ZrTi2N (Cmmm, No. 65)
functional: r²SCAN with the coupling to phonons
Sommerfeld coefficient γ (r2SCAN, SOC-corrected where applicable): 4.25 mJ/(mol K²)